Calculations on VPd3 [Pm-3m] (+4.5% uniaxial strain along [001], other dimensions held) with r2SCAN+SOC yield a largest orbital moment on one atom, in size of 0.027 μB.

Calculations on NdNiO2 [P4/mmm] with PBEsol+U+SOC (remark: doubtful: the run may have ended in a false, metastable or unconverged electronic or spin state) yield a largest orbital moment on one atom, in size of 1.975 μB.

Calculations on orthorhombic RhPd₃ [No. 47] with PBEsol+SOC yield a largest orbital moment on one atom, in size of 0.028 μB and an energy relative to the Pmmn structure of -55.01 meV/atom.

With PBEsol+SOC, we obtain for hexagonal PrNi₅ [No. 191] (ε_biax = +2.4% in the (0001) plane) a largest orbital moment on one atom, in size of 1.424 μB.

Calculations on cubic MoFe₄Au [No. 216] (ε_biax = +2% in the (001) plane) with r2SCAN+SOC (remark: doubtful) yield a largest orbital moment on one atom, in size of 0.029 μB.

With PBEsol+SOC, we obtain for tetragonal Y₃Fe₂Au [No. 123] a largest orbital moment on one atom, in size of 0.067 μB.